Computed values

[r2SCAN+rVV10] low-density amorphous SiO₂, one Cl2 molecule, static, min.-energy site, 1 cell, d(center–nearest atom) = 3.24 Å in pristine glass, min. contact d(Cl···O) = 3.18 Å (remark: the glass is a bond-switching model): sum of the net Bader charges of the molecule's atoms = 0.01 e, intramolecular bond length = 1.984 Å, maximum atomic displacement of the glass = 0.05 Å, strain energy stored in the glass = 0.00 eV
[r2SCAN+rVV10] organosilicate glass (SiCOH) with two methyl groups to three Si (modelled as Si27C18O45H54), one triplet O2 molecule, at one cell's lowest site, centred 2.82 Å from the nearest atom of the undisturbed glass, closest contact O to H 2.61 Å, at rest (remark: the glass is a bond-switching model; the search can miss sites where the gas takes an electron or reacts): sum of the net Bader charges of the molecule's atoms = -0.02 e, retained fraction of the free molecule's spin moment, m/m_free = 0.99, intramolecular bond length = 1.225 Å, maximum atomic displacement of the glass = 0.15 Å, strain energy stored in the glass = 0.00 eV
[r2SCAN+rVV10] amorphous organosilicate dielectric (SiCOH) with a CH₂ bridge fraction of 0.25 (model composition Si₃₂C₁₆O₄₈H₃₂), one NO molecule, saddle point at a single cell's diffusion bottleneck, whose center is 1.82 Å from the closest atom of the guest-free glass, closest contact d(O–H) = 2.21 Å (remark: the glass is a bond-switching model; the search can miss sites where the gas takes an electron or reacts): sum of the net Bader charges of the molecule's atoms = -0.02 e, retained fraction of the free molecule's spin moment, m/m_free = 0.97, intramolecular bond length = 1.166 Å, maximum atomic displacement of the glass = 0.67 Å, strain energy stored in the glass = 0.13 eV
[r2SCAN+rVV10] FSG (SiOF) with 7 at.% F (modeled as Si₃₆F₈O₆₈), one HF molecule, static, min.-energy site, 1 cell, d(center–nearest atom) = 2.51 Å in pristine glass, min. contact d(H···F) = 1.76 Å (remark: the glass is a bond-switching model): sum of the net Bader charges of the molecule's atoms = -0.01 e, intramolecular bond length = 0.942 Å, maximum atomic displacement of the glass = 0.19 Å, strain energy stored in the glass = 0.08 eV
[r2SCAN+rVV10] amorphous silicon oxycarbide with 9% C and no H (modelled as Si42C10O64), one NH3 molecule, at one cell's bottleneck, in a ring of 14 Si, 2 C and 12 O atoms, centred 2.97 Å from the nearest atom of the undisturbed glass, closest contact H to O 2.45 Å, at the transition state (remark: the glass is a bond-switching model; for the intact gas, which may also react with the glass; a lower path may be missing): sum of the net Bader charges of the molecule's atoms = 0.01 e, r_max (longest bond in the molecule) = 1.019 Å, maximum atomic displacement of the glass = 0.05 Å, strain energy stored in the glass = 0.02 eV
[r2SCAN+rVV10] SiOCN glass (H atomic fraction 11%, model stoichiometry Si₄₀O₄₀N₁₈C₁₀H₁₄), one CO molecule, at one cell's bottleneck, in a ring of 11 Si, 1 C, 3 N and 7 O atoms, centred 2.24 Å from the nearest atom of the undisturbed glass, closest contact C to H 2.34 Å, at the transition state (remark: the glass is a bond-switching model; for the intact gas, which may also react with the glass): sum of the net Bader charges of the molecule's atoms = -0.02 e, intramolecular bond length = 1.139 Å, maximum atomic displacement of the glass = 0.19 Å, strain energy stored in the glass = 0.06 eV
[r2SCAN+rVV10] phosphorus-doped oxide (PSG) with 1 P per 8 Si (Si₃₂P₄O₇₄ cell), one CH4 molecule, static, min.-energy site, 1 cell, d(center–nearest atom) = 3.19 Å in pristine glass, min. contact d(H···O) = 2.63 Å (remark: the glass is a bond-switching model): sum of the net Bader charges of the molecule's atoms = 0.01 e, r_max (longest bond in the molecule) = 1.093 Å, maximum atomic displacement of the glass = 0.03 Å, strain energy stored in the glass = 0.00 eV
[r2SCAN+rVV10] BPSG (Si₂₈B₆P₄O₇₅ model, Si:B:P = 14:3:2), one NH3 molecule, TS at one cell's bottleneck, 9 Si/1 P/10 O ring, center 2.12 Å from nearest undisplaced glass atom, min. contact H–O 1.93 Å (remark: the glass is a bond-switching model; a lower path may be missing): sum of the net Bader charges of the molecule's atoms = 0.01 e, r_max (longest bond in the molecule) = 1.017 Å, maximum atomic displacement of the glass = 0.66 Å, strain energy stored in the glass = 0.55 eV
[r2SCAN+rVV10] methylated silica glass (SiCOH) with three Si atoms per methyl group (simulation cell Si₃₀C₁₀O₅₅H₃₀), one CH4 molecule, most stable site in a single supercell, center 3.07 Å from the nearest unperturbed host atom, shortest guest–host distance d(H–H) = 2.87 Å, static (remark: the glass is a bond-switching model): sum of the net Bader charges of the molecule's atoms = 0.00 e, r_max (longest bond in the molecule) = 1.093 Å, maximum atomic displacement of the glass = 0.06 Å, strain energy stored in the glass = 0.00 eV
[r2SCAN+rVV10] amorphous SiCN:H with a hydrogen content of 39 at.% (simulation cell Si₃₆N₂₂C₂₈H₅₄), one triplet O2 molecule, static, min.-energy site, 1 cell, d(center–nearest atom) = 2.69 Å in pristine glass, min. contact d(O···H) = 2.53 Å (remark: the glass is a bond-switching model; the search can miss sites where the gas takes an electron or reacts): sum of the net Bader charges of the molecule's atoms = -0.04 e, retained fraction of the free molecule's spin moment, m/m_free = 0.99, intramolecular bond length = 1.226 Å, maximum atomic displacement of the glass = 0.08 Å, strain energy stored in the glass = 0.00 eV
[r2SCAN+rVV10] amorphous SiBCN with 8% H (modelled as Si28B24N54C8H10), one CH4 molecule, at one cell's bottleneck, in a ring of 3 Si, 4 B, 1 C and 6 N atoms, centred 1.37 Å from the nearest atom of the undisturbed glass, closest contact H to H 1.90 Å, at the transition state (remark: the glass is a bond-switching model; for the intact gas, which may also react with the glass): sum of the net Bader charges of the molecule's atoms = -0.02 e, r_max (longest bond in the molecule) = 1.087 Å, maximum atomic displacement of the glass = 1.09 Å, strain energy stored in the glass = 1.64 eV
[r2SCAN+rVV10] amorphous SiN:H containing 20 at.% hydrogen (modeled as Si₄₄N₆₂H₂₆), one CO2 molecule, static, min.-energy site, 1 cell, d(center–nearest atom) = 1.74 Å in pristine glass, min. contact d(O···H) = 1.97 Å (remark: the glass is a bond-switching model; for the intact gas, which may also react with the glass): sum of the net Bader charges of the molecule's atoms = -0.08 e, r_max (longest bond in the molecule) = 1.168 Å, maximum atomic displacement of the glass = 0.64 Å, strain energy stored in the glass = 0.36 eV